DFT results

Crystal; System; Functional; Remark; Result
clean (111) facet of Cu; "tricarbonyl(trimethylenemethane)ruthenium adsorbed on a full inhibitor layer of benzenethiol (bound by PhSH → C6H5S* + ½ H2; 5.4 per nm²), less one molecule per cell,, 1.48 nm² cell"; r²SCAN+rVV10; -; "d(C_mol···H_inh), shortest 2.61 Å; precursor Ru height relative to the top of the undisturbed layer (highest heavy atom) 3.6 Å; Q_Bader(adsorbate) -0.01 e"
Co on Mo's site in free-standing monolayer 2H-MoTe2; -; hybrid DFT (HSE06); -; "ground-state charge for electron chemical potential at midgap 0.00 e; most positive stable charge state 1 e; minimum stable charge state -1 e"
zb-Al₀.₆₇Sc₀.₃₃N:In with In on 12.5% of cation sites; stress-free, one quasi-random Al26Sc16In6N48 cell; DFT (r2SCAN); not checked against measurements; energy relative to the wurtzite phase 93.5 meV per formula unit
reaction Rh(cod)(Cp)* → Rh(cyclo[CCHCHCHCH])(cod)* + H* on Rh(211); cod: 1,5-cyclooctadiene; rev-vdW-DF2; -; "length of the breaking C-H bond in the transition state 1.57 Å; ν_imag of the transition state (magnitude, slab frozen) 788 cm⁻¹; q_Bader(ads) at the TS -0.34 e; zero-point energy contribution to the forward activation barrier -0.16 eV"
free pair of neutral beryllium and tellurium atoms; lowest electronic state found, head-on collision, by centre-of-mass energy; scalar-relativistic PBE0; not checked against measurements; "distance of closest approach at 1 eV 1.610 Å; distance of closest approach at 3 eV 1.525 Å; distance of closest approach at 10 eV 1.346 Å; distance of closest approach at 30 eV 1.100 Å; distance of closest approach at 100 eV 0.811 Å; distance of closest approach at 300 eV 0.588 Å"
bare RuAl(110); "surface Ru atom (bonded to 6 Al and 4 Ru, and to Cl of the adsorbate; 0.1 Å above the adsorbate-free surface's top heavy atom; one of 4 alike) beside intact adsorbed Si2Cl6, coverage 1.00 per nm²"; r²SCAN on r²SCAN+rVV10 geometries; at best metastable, as a reacted form is lower; "atoms-in-molecules (AIM) charge on Ru in the ground state -1.66 e; QTAIM charge of Ru in the presence of the core hole, including the hole's charge -1.49 e"
gas-phase reaction Sc(SiMe3)3 → Sc(SiMe3)2 + SiMe3; -; ωB97M(2)//PBE0-D3(BJ); not checked against measurements; bond dissociation energy at 298 K (as an enthalpy) 210.7 kJ/mol
gas-phase ion-pair formation e⁻ + ZnH(vinyl) → ZnH⁺ + C2H3⁻ + e⁻; -; r²SCAN-D4//ωB97X-D3(BJ); not checked against measurements; Eth (thermochemical, 0 K) 10.86 eV
Si4O5N2 on Si(001); "O atom (bonded to 2 Si at 1.59 to 1.63 Å with an angle of 154°; 2.6 Å from the defect's centre; 0.4 Å into the amorphous Si4O5N2 from the interface) at interstitial H (charge +1; 1.0 Å into the Si from the interface) in a stack"; PBEsol ΔSCF on HSE06 geometries; "atoms' shifts narrowly missed their lab check; one small model of the interface"; "O 1s core-level shift relative to the same atom in the defect-free structure 0.80 eV; O 1s initial-state shift referenced to the same atom without the defect 0.76 eV; core-hole screening contribution to the O 1s shift with respect to the same atom in the absence of the defect 0.04 eV"
the reaction CCHCHCC* → CHCHCC* + C* on Mo(111); -; r²SCAN+rVV10//rev-vdW-DF2; not checked against measurements; ΔEr (each adsorbed species calculated separately) 0.02 eV
Sc-substituted wurtzite GaN (50% cation-site substitution); (0001) film at 0% biaxial strain, one quasi-random Ga24Sc24N48 cell; DFT-LDA; not checked against measurements; thickness-mode electromechanical coupling coefficient kt² 31.9 %
O-site vacancy in an amorphous InGaZnO₄ model cooled at 3 K/ps; 168-atom sample no. 8; HSE06 + transition-state theory with r²SCAN prefactors; "a learned potential made the glass; not checked against measurements; corrected for the glass's own relaxation"; "log10 diffusion coefficient (cm²/s) of the defect with charge +2 at T = 100 °C -23.7; log10 diffusion coefficient (cm²/s) of the defect with charge +2 at T = 200 °C -19.0; log10 diffusion coefficient (cm²/s) of the defect with charge +2 at T = 300 °C -16.0; log10 diffusion coefficient (cm²/s) of the defect with charge +2 at T = 400 °C -13.9"